First-principles data

With HSE06 on r²SCAN geometries, we obtain for AlN [F-43m] (tensile axis ∥ [100], all other σij = 0) (remark: past the first instability in r2SCAN; on a coarse k-mesh that may miss the band edges) a band gap (at r2SCAN's highest stress) of 0.00 eV.
Calculations on TiO2 [I4_1/amd] (anatase, [100] shear on (010) under otherwise stress-free conditions) with r²SCAN (remark: on a k-mesh that may miss the band edges; past the first instability in r2SCAN) yield a theoretical band gap (at 17.5% shear strain) of 2.25 eV, a theoretical band gap (at 21% shear strain) of 2.14 eV, a theoretical band gap (at 24.5% shear strain) of 2.04 eV, a theoretical band gap (at 28% shear strain) of 1.95 eV, a theoretical band gap (at 31.5% shear strain) of 1.90 eV and a theoretical band gap (at 35% shear strain) of 1.88 eV.